Computed values

Formula  Space group  Method  Remark  ΔE_f [eV/atom]
RuNbO4  Cmmm  DFT-PBEsol  -  -1.9
Ga4Ru3  C2/m  DFT-PBEsol  -  0.0
TiNiAl2  I4/mmm  DFT-r2SCAN  doubtful: it includes the strain energy of another functional's geometry  -0.4
Pt3Cd  Pm-3m  DFT (LDA)  doubtful: it includes the strain energy of another functional's geometry  -0.1